r2SCAN+rVV10 run on BaCaSn [P4/nmm] finished: heat of formation = -0.8 eV per atom